DFT results

Compound; Case; Method; Remark; Result
reaction Ir(Cp)* + H* → Ir* + CpH* on Al/Ir-terminated IrAl(110); -; harmonic transition-state theory on rev-vdW-DF2; "this method missed its lab check on barriers; only an estimate, as no saddle converged"; "log10 of the forward rate constant in s⁻¹ (200 °C, per site at unit coverages) -18.4; log10 of the forward rate constant in s⁻¹ (300 °C, per site at unit coverages) -13.3; log10 of the forward rate constant in s⁻¹ (400 °C, per site at unit coverages) -9.8; log10 of the backward rate constant in s⁻¹ (300 °C, per site at unit coverages) -2.8"
reaction Ti(N(CH3)2)2(Cp)* → Ti(N(CH3)2)(Cp)* + N(CH3)2* on Al-terminated γ-TiAl(110); -; harmonic transition-state theory on rev-vdW-DF2; "this method missed its lab check on barriers; the program warned about an electronic state"; "log10 of the forward rate constant in s⁻¹ (200 °C) 7.3; log10 of the forward rate constant in s⁻¹ (300 °C) 8.3; log10 of the forward rate constant in s⁻¹ (400 °C) 9.0; log10 of the backward rate constant in s⁻¹ (300 °C, per site at unit coverages) 4.6"
reaction MoH2(Cp)* → MoH(Cp)* + H* on Mo(111); -; harmonic transition-state theory on rev-vdW-DF2; this method missed its lab check on barriers; "log10 of the forward rate constant in s⁻¹ (200 °C) 12.0; log10 of the forward rate constant in s⁻¹ (300 °C) 12.2; log10 of the forward rate constant in s⁻¹ (400 °C) 12.4; log10 of the backward rate constant in s⁻¹ (300 °C, per site at unit coverages) 10.7"
H2O(a) → OH(a) + H(a) on Al-terminated RuAl(100) predosed to a coverage of 20.5 O atoms/nm²; A = 1.07 nm²; harmonic transition-state theory on optB88-vdW//rev-vdW-DF2; "the same calculation in rev-vdW-DF2 missed its lab check on clean surfaces' barriers; the surface itself rearranges; the layer has a lower arrangement that the search missed; the barrier may be too high, as the path starts above the reactants' lowest state; the layer rearranges into a higher form than its reference, and a lower one may exist; may include a further rebuilding of the surface"; "log10 of the forward rate constant in s⁻¹ (200 °C) -7.3; log10 of the forward rate constant in s⁻¹ (300 °C) -3.7; log10 of the forward rate constant in s⁻¹ (400 °C) -1.2"
the reaction cyclo[CH(SiI3)CHCHCHCH]* → cyclo[CH(SiI2)CHCHCHCH]* + I* on Si-terminated NiSi2(111); -; harmonic transition-state theory on optB88-vdW//rev-vdW-DF2; the same calculation in rev-vdW-DF2 missed its lab check on barriers; "log10 of the forward rate constant in s⁻¹ (200 °C) 6.1; log10 of the forward rate constant in s⁻¹ (300 °C) 7.3; log10 of the forward rate constant in s⁻¹ (400 °C) 8.2; log10 of the backward rate constant in s⁻¹ (300 °C, per site at unit coverages) -1.4; log10 of the reaction probability per collision from the gas (300 °C) 0.0"
Al(CH3)2Cl(a) → Al(CH3)2(a) + Cl(a) on Al3Sc(111)-Al/Sc; -; harmonic transition-state theory on r²SCAN+rVV10//rev-vdW-DF2; "the same calculation in rev-vdW-DF2 missed its lab check on barriers; no saddle, as the path falls straight to the products"; "log10 of the forward rate constant in s⁻¹ (200 °C) 11.1; log10 of the forward rate constant in s⁻¹ (300 °C) 11.3; log10 of the forward rate constant in s⁻¹ (400 °C) 11.4; log10 of the backward rate constant in s⁻¹ (300 °C, per site at unit coverages) 9.6; log10 of the reaction probability per collision from the gas (300 °C) 0.0"
surface reaction CH3C(C)C(CC)CHCHCC_ads → CH3C(C)C(C)CHCHCC_ads + C_ads over Ru(0001); -; harmonic transition-state theory on r²SCAN+rVV10//rev-vdW-DF2; the same calculation in rev-vdW-DF2 missed its lab check on barriers; "log10 of the forward rate constant in s⁻¹ (200 °C) 0.7; log10 of the forward rate constant in s⁻¹ (300 °C) 2.9; log10 of the forward rate constant in s⁻¹ (400 °C) 4.5; log10 of the backward rate constant in s⁻¹ (300 °C, per site at unit coverages) -2.3"
bond scission of adsorbed CF3C(O)O that gives CF3CO* and O* on iridium (111); -; harmonic transition-state theory on optB88-vdW//rev-vdW-DF2; the same calculation in rev-vdW-DF2 missed its lab check on barriers; "log10 of the forward rate constant in s⁻¹ (200 °C) 0.3; log10 of the forward rate constant in s⁻¹ (300 °C) 2.4; log10 of the forward rate constant in s⁻¹ (400 °C) 4.0; log10 of the backward rate constant in s⁻¹ (300 °C, per site at unit coverages) 5.1"
CH3NH* dissociation into CH3* and NH* on Co(0001); -; harmonic transition-state theory on r²SCAN+rVV10//rev-vdW-DF2; the same calculation in rev-vdW-DF2 missed its lab check on barriers; "log10 of the forward rate constant in s⁻¹ (200 °C) 0.4; log10 of the forward rate constant in s⁻¹ (300 °C) 2.6; log10 of the forward rate constant in s⁻¹ (400 °C) 4.2; log10 of the backward rate constant in s⁻¹ (300 °C, per site at unit coverages) -2.9"
CH3N(a) → CH3(a) + N(a) on Ti5Si3(0001)-Si/Ti; -; harmonic transition-state theory on rev-vdW-DF2; "this method missed its lab check on barriers; the program warned about an electronic state"; "log10 of the forward rate constant in s⁻¹ (200 °C) -0.2; log10 of the forward rate constant in s⁻¹ (300 °C) 2.3; log10 of the forward rate constant in s⁻¹ (400 °C) 4.0; log10 of the backward rate constant in s⁻¹ (300 °C, per site at unit coverages) -9.8"
CH3CCH* -> CH3CC* + H* on RhSi(011) with the MnP structure, Si-terminated, in the b < a < c setting; -; harmonic transition-state theory on r²SCAN+rVV10//rev-vdW-DF2; the same calculation in rev-vdW-DF2 missed its lab check on barriers; "log10 of the forward rate constant in s⁻¹ (200 °C) 1.9; log10 of the forward rate constant in s⁻¹ (300 °C) 3.9; log10 of the forward rate constant in s⁻¹ (400 °C) 5.3; log10 of the backward rate constant in s⁻¹ (300 °C, per site at unit coverages) 7.8; log10 of the reaction probability per collision from the gas (300 °C) 0.0"
PF3(ads) → PF2(ads) + F(ads) on Si-terminated Mo3Si(110); -; harmonic transition-state theory on RPBE//rev-vdW-DF2; -; "log10 of the forward rate constant in s⁻¹ (200 °C) 3.2; log10 of the forward rate constant in s⁻¹ (300 °C) 4.8; log10 of the forward rate constant in s⁻¹ (400 °C) 6.0; log10 of the backward rate constant in s⁻¹ (300 °C, per site at unit coverages) 2.8; log10 of the reaction probability per collision from the gas (300 °C) -4.8"
the reaction BH2OC(CF3)(CHC(CF3)(O))* → hfac* + BH2* on Rh(111); hfac: hexafluoroacetylacetonate; harmonic transition-state theory on RPBE//rev-vdW-DF2; "a bond is so stretched that an adsorbate may be little more than its pieces; the barrier may be far too high, as the path may not begin at the reactant's lowest pose"; "log10 of the forward rate constant in s⁻¹ (200 °C) 4.5; log10 of the forward rate constant in s⁻¹ (300 °C) 6.0; log10 of the forward rate constant in s⁻¹ (400 °C) 7.0"
reaction Ta((CH3)3CN)(N(CH3)2)3* → Ta((CH3)3CN)(CH3NCH2)(N(CH3)2)2* + H* on Al-terminated Al3Ta(110) precovered with 15.1 H per nm²; A = 1.86 nm²; harmonic transition-state theory on optB88-vdW//rev-vdW-DF2; "the same calculation in rev-vdW-DF2 missed its lab check on clean surfaces' barriers; may be too fast, as any rise to the separated fragments isn't counted"; "log10 of the forward rate constant in s⁻¹ (200 °C) -4.0; log10 of the forward rate constant in s⁻¹ (300 °C) -1.0; log10 of the forward rate constant in s⁻¹ (400 °C) 1.0; log10 of the reaction probability per collision from the gas (300 °C, if the layer doesn't block it) -10.2"
elementary step cyclo-C6* → open-chain C6* over Si-terminated CoSi2(111); chain-C6: a chain of bare carbon atoms, ring-C6: a ring of bare carbon atoms; harmonic transition-state theory on RPBE//rev-vdW-DF2; -; "log10 of the forward rate constant in s⁻¹ (200 °C) 7.5; log10 of the forward rate constant in s⁻¹ (300 °C) 8.6; log10 of the forward rate constant in s⁻¹ (400 °C) 9.3"
Ir(PF3)3* → Ir(PF3)2* + PF3* on Si-terminated IrSi(011) (b < a < c); -; harmonic transition-state theory on optB88-vdW//rev-vdW-DF2; "the same calculation in rev-vdW-DF2 missed its lab check on barriers; the saddle has no imaginary mode on a rigid slab"; "log10 of the forward rate constant in s⁻¹ (200 °C) 5.1; log10 of the forward rate constant in s⁻¹ (300 °C) 6.4; log10 of the forward rate constant in s⁻¹ (400 °C) 7.4; log10 of the backward rate constant in s⁻¹ (300 °C, per site at unit coverages) 2.0"
the reaction Al(CH3CH(CH2)CH3)Cl* → AlCl* + CH3CH(CH2)CH3* on Al/Rh-terminated RhAl(110); -; harmonic transition-state theory on optB88-vdW//rev-vdW-DF2; the same calculation in rev-vdW-DF2 missed its lab check on barriers; "log10 of the forward rate constant in s⁻¹ (200 °C) 7.2; log10 of the forward rate constant in s⁻¹ (300 °C) 8.1; log10 of the forward rate constant in s⁻¹ (400 °C) 8.7; log10 of the backward rate constant in s⁻¹ (300 °C, per site at unit coverages) 9.1"
CH3CH2C(a) → CH3CHC(a) + H(a) on TiN(100)-N/Ti; -; harmonic transition-state theory on optB88-vdW//rev-vdW-DF2; the same calculation in rev-vdW-DF2 missed its lab check on barriers; "log10 of the forward rate constant in s⁻¹ (200 °C) 4.1; log10 of the forward rate constant in s⁻¹ (300 °C) 5.6; log10 of the forward rate constant in s⁻¹ (400 °C) 6.7; log10 of the backward rate constant in s⁻¹ (300 °C, per site at unit coverages) 8.5"
the reaction AlH3(N(CH3)3)* → AlH3* + N(CH3)3* on Al/Ni-terminated NiAl(110) precovered with 12.8 Al per nm²; 0.94 nm² cell; harmonic transition-state theory on rev-vdW-DF2; "this method missed its lab check on clean surfaces' barriers; only an estimate, as no saddle converged; may be too fast, as any rise to the separated fragments isn't counted"; "log10 of the forward rate constant in s⁻¹ (200 °C) 8.7; log10 of the forward rate constant in s⁻¹ (300 °C) 9.7; log10 of the forward rate constant in s⁻¹ (400 °C) 10.4; log10 of the reaction probability per collision from the gas (300 °C) 0.0"
TiF* + H* → Ti* + HF* on Al3Ti (110), Al-terminated surface; -; harmonic transition-state theory on r²SCAN+rVV10//rev-vdW-DF2; "the same calculation in rev-vdW-DF2 missed its lab check on barriers; a lower minimum lies just before the saddle"; "log10 of the forward rate constant in s⁻¹ (200 °C, per site at unit coverages) -13.6; log10 of the forward rate constant in s⁻¹ (300 °C, per site at unit coverages) -8.8; log10 of the forward rate constant in s⁻¹ (400 °C, per site at unit coverages) -5.5"
reaction CHOH(a) → COH(a) + H(a) on δ-Ni2Si(100), Ni termination, b < a < c axis convention; -; harmonic transition-state theory on RPBE//rev-vdW-DF2; -; "log10 of the forward rate constant in s⁻¹ (200 °C) 6.9; log10 of the forward rate constant in s⁻¹ (300 °C) 8.1; log10 of the forward rate constant in s⁻¹ (400 °C) 8.9; log10 of the backward rate constant in s⁻¹ (300 °C, per site at unit coverages) 9.7"
splitting of surface-bound HN(CH3)2 into surface-bound N(CH3)2 and one hydrogen adatom on the silicon/titanium-terminated (131) face of C54 TiSi2 (a-axis shortest, c-axis longest); -; harmonic transition-state theory on optB88-vdW//rev-vdW-DF2; the same calculation in rev-vdW-DF2 missed its lab check on barriers; "log10 of the forward rate constant in s⁻¹ (200 °C) 5.1; log10 of the forward rate constant in s⁻¹ (300 °C) 6.5; log10 of the forward rate constant in s⁻¹ (400 °C) 7.5; log10 of the backward rate constant in s⁻¹ (300 °C, per site at unit coverages) 6.3; log10 of the reaction probability per collision from the gas (300 °C) 0.0"
the reaction SiF2* → SiF* + F* on Ru/Si-terminated CsCl-type RuSi(110); -; harmonic transition-state theory on RPBE//rev-vdW-DF2; no saddle, and the path may rise further; "log10 of the forward rate constant in s⁻¹ (200 °C) 3.2; log10 of the forward rate constant in s⁻¹ (300 °C) 4.8; log10 of the forward rate constant in s⁻¹ (400 °C) 6.0; log10 of the backward rate constant in s⁻¹ (300 °C, per site at unit coverages) 11.1; log10 of the reaction probability per collision from the gas (300 °C) 0.0"
the reaction SiH3Cl* → SiH3* + Cl* on Si-terminated TaSi2(10-12); -; harmonic transition-state theory on optB88-vdW//rev-vdW-DF2; "the same calculation in rev-vdW-DF2 missed its lab check on barriers; it probably has a faster way to split"; "log10 of the forward rate constant in s⁻¹ (200 °C) 9.3; log10 of the forward rate constant in s⁻¹ (300 °C) 9.9; log10 of the forward rate constant in s⁻¹ (400 °C) 10.3; log10 of the backward rate constant in s⁻¹ (300 °C, per site at unit coverages) 4.8; log10 of the reaction probability per collision from the gas (300 °C) -0.3"
reaction Cu(C2H4)* → Cu* + C2H4* on Al-terminated θ-CuAl2(001); -; harmonic transition-state theory on optB88-vdW//rev-vdW-DF2; the same calculation in rev-vdW-DF2 missed its lab check on barriers; "log10 of the forward rate constant in s⁻¹ (200 °C) 10.9; log10 of the forward rate constant in s⁻¹ (300 °C) 11.0; log10 of the forward rate constant in s⁻¹ (400 °C) 11.1"
elementary step (CH3)3CNH2* → (CH3)3CNH* + H* on Si-terminated MoSi2(10-11) (hexagonal phase); -; harmonic transition-state theory on RPBE//rev-vdW-DF2; -; "log10 of the forward rate constant in s⁻¹ (200 °C) 3.5; log10 of the forward rate constant in s⁻¹ (300 °C) 5.2; log10 of the forward rate constant in s⁻¹ (400 °C) 6.3; log10 of the backward rate constant in s⁻¹ (300 °C, per site at unit coverages) 2.3; log10 of the reaction probability per collision from the gas (300 °C) -10.7"
bond scission of adsorbed WF5 that gives WF4* and F* on tungsten (110); -; harmonic transition-state theory on optB88-vdW//rev-vdW-DF2; "the same calculation in rev-vdW-DF2 missed its lab check on barriers; the saddle is mainly another motion than the bond's breaking"; "log10 of the forward rate constant in s⁻¹ (200 °C) 9.3; log10 of the forward rate constant in s⁻¹ (300 °C) 9.9; log10 of the forward rate constant in s⁻¹ (400 °C) 10.2; log10 of the backward rate constant in s⁻¹ (300 °C, per site at unit coverages) 4.4"
WOF4* → WOF3* + F* on the Si-terminated tetragonal WSi2(112) surface; -; harmonic transition-state theory on rev-vdW-DF2; "this method missed its lab check on barriers; the saddle is mainly another motion than the bond's breaking"; "log10 of the forward rate constant in s⁻¹ (200 °C) 12.1; log10 of the forward rate constant in s⁻¹ (300 °C) 12.1; log10 of the forward rate constant in s⁻¹ (400 °C) 12.1; log10 of the backward rate constant in s⁻¹ (300 °C, per site at unit coverages) -7.9; log10 of the reaction probability per collision from the gas (300 °C) -0.1"
scission of SiH3F* into SiH2F* and H* on the (011) face of PtSi terminated by Si (axes b < a < c); -; harmonic transition-state theory on optB88-vdW//rev-vdW-DF2; the same calculation in rev-vdW-DF2 missed its lab check on barriers; "log10 of the forward rate constant in s⁻¹ (200 °C) 6.9; log10 of the forward rate constant in s⁻¹ (300 °C) 7.7; log10 of the forward rate constant in s⁻¹ (400 °C) 8.3; log10 of the backward rate constant in s⁻¹ (300 °C, per site at unit coverages) -1.8; log10 of the reaction probability per collision from the gas (300 °C) -4.5"
CHNH2(a) → CNH2(a) + H(a) on NiSi(111)-Ni/Si; -; harmonic transition-state theory on RPBE//rev-vdW-DF2; -; "log10 of the forward rate constant in s⁻¹ (200 °C) 2.6; log10 of the forward rate constant in s⁻¹ (300 °C) 4.7; log10 of the forward rate constant in s⁻¹ (400 °C) 6.1; log10 of the backward rate constant in s⁻¹ (300 °C, per site at unit coverages) 7.3"
elementary step CHC* → C2* + H* on the Si-terminated (210) surface of TiSi (cell with b < c < a); -; harmonic transition-state theory on optB88-vdW//rev-vdW-DF2; the same calculation in rev-vdW-DF2 missed its lab check on barriers; "log10 of the forward rate constant in s⁻¹ (200 °C) 1.8; log10 of the forward rate constant in s⁻¹ (300 °C) 3.8; log10 of the forward rate constant in s⁻¹ (400 °C) 5.2; log10 of the backward rate constant in s⁻¹ (300 °C, per site at unit coverages) 7.2"
the reaction Co(iPr-dad)* → Co* + iPr-dad* on Co/Si-terminated CoSi(100); iPr-dad: 1,4-diisopropyl-1,4-diazabutadiene; harmonic transition-state theory on r²SCAN+rVV10//rev-vdW-DF2; "the same calculation in rev-vdW-DF2 missed its lab check on barriers; the energy of spin polarization is rev-vdW-DF2's; the barrier may be too low, as DFT didn't follow the whole path; a much lower path may exist; the slab's lower magnetic state isn't used"; "log10 of the forward rate constant in s⁻¹ (200 °C) -8.2; log10 of the forward rate constant in s⁻¹ (300 °C) -4.4; log10 of the forward rate constant in s⁻¹ (400 °C) -1.8; log10 of the backward rate constant in s⁻¹ (300 °C, per site at unit coverages) 2.0"